Computed values

MACE-MPA-0 (machine-learned potential) predicts that CrH3 (Pm-3m) has a mean atomic volume of 5 Å³/atom. DFT (r2SCAN) gives AgAl (P6/mmm) (with the lattice vectors of AgIn) a theoretical band-gap energy of 0.0 eV.